Simulation summary

crystal & symmetry & case & theory & remark & result \\
\hline
Mn$_3$Si$_2$Te$_6$ & P$\bar{3}$1c & - & DFT-PBEsol & not the ground state & V/N 25.3 Å^3/atom \\
Pb2GeBr6 & R-3m & - & DFT (LDA) & doubtful & hole effective mass m$_h$* harmonically averaged over directions 0.885 m0 \\
Ca2MgRhO6 & R-3 & - & rSCAN & not the ground state & net magnetization 0.30 μ_B/atom \\
Ga2 Pd2 U1 & I4/mmm, #139 & - & DFT-HSE06 & - & formation energy -0.79 eV per atom \\
Ba$_2$NiAl & R3m & - & PBEsol+DMFT & - & largest long-lived d-shell local moment in the paramagnetic state 0.060 Bohr magnetons; largest instantaneous d-shell magnetic moment 0.929 Bohr magnetons; quasiparticle mass enhancement 1.072 \\
NaCu$_2$VSe$_4$ & P$\bar{4}$2m & - & SCAN & doubtful & hole effective mass m$_h$* harmonically averaged over directions 0.673 m0 \\
PtPdSi & Amm2 & uniaxial strain ε = -1.5% along [100] & DFT-PBEsol & - & V/N 14.1 Å^3/atom \\
ScSiS$_3$ & P$\bar{3}$1m & - & DFT (LDA) & - & bulk modulus K 40 GPa \\
ZrMoCN & P3m1 & - & DFT-PBEsol & - & V/N 11.3 Å^3/atom \\
Y$_6$NiGe$_2$ & P$\bar{6}$2m & +1% biaxial strain parallel to (10$\bar{1}$0) & HISS & - & near-Fermi-level density of states (DOS, window half-width ≈ 0.2 eV) 0.945 states/eV per atom \\
CuGa2PS2 & I-4m2 & +1.5% uniaxial strain along [001] & revTPSS & - & hole effective mass m$_h$* harmonically averaged over directions 0.328 m0 \\
C$_{26}$H$_{12}$Se$_8$ & P$\bar{1}$ & lattice fixed to that of C$_{26}$H$_{12}$S$_8$ & TM & - & hole effective mass m$_h$* harmonically averaged over directions 0.831 m0 \\
Nd2MnReGe2 & P-4m2 & - & DFT-PBEsol & - & V/N 19.8 Å^3/atom \\
Sr$_2$PdPt$_5$Al$_4$ & Cmmm & - & rev-vdW-DF2+SOC & doubtful & near-Fermi-level density of states (DOS, window half-width ≈ 0.4 eV) 0.274 states/eV per atom \\
Ir$_5$NiSe$_8$ & F$\bar{4}$3m & - & MACE-MPA-0 (machine-learned potential) & - & minimum optical phonon frequency ω$_{min}$ at the Γ point (imaginary modes negative) 70.36 1/cm \\
TiSe$_3$ & Cmcm & +2.4% biaxial strain parallel to (010) & DFT (LDA) & - & near-Fermi-level density of states (DOS, window half-width ≈ 0.2 eV) 0.119 states/eV per atom \\
Hf$_2$ZrTiN$_4$ & C2/m & - & DFT-PBEsol & - & V/N 11.0 Å^3/atom \\
KYbBr$_3$ & Pm$\bar{3}$m & - & HSE06+BSE & - & n at 589 nm including e–h interaction 1.917 \\
CdPb$_4$S$_4$Se & R3m & - & DFT-r2SCAN & - & formation energy -0.67 eV per atom \\
PbNb6S16 & Amm2 & - & DFT-PBEsol & - & formation energy -0.68 eV per atom \\
Ni3Cd & I4/mmm & - & DFT-PBEsol & - & elastic stiffness coefficient c$_{12}$ 160.1 GPa; elastic stiffness coefficient c$_{13}$ 153.9 GPa; elastic stiffness coefficient c$_{33}$ 218.9 GPa; elastic stiffness coefficient c$_{44}$ 79.61 GPa; maximum spin magnetic moment on a single atom 0.368 Bohr magnetons; Poisson's ratio (Hill) 0.365 \\
ordered In$_{0.5}$Sc$_{0.5}$N & P$\bar{3}$m1 & ordering with P$\bar{3}$m1 symmetry, 25% of pairs unlike & DFT-HSE06 & - & V/N 14.0 Å^3/atom \\
PbZn$_5$Te$_6$ & P3m1 & - & DFT-r2SCAN & - & unit-cell parameter a 4.352 Å; cell parameter along the c axis 22.71 Å; mass density 5.793 g/cc; nearest-neighbor distance averaged over all atoms 2.685 Å \\
CdHgSSe & Pmm2 & - & DFT-PBEsol & - & computed E$_g$ 0.00 eV \\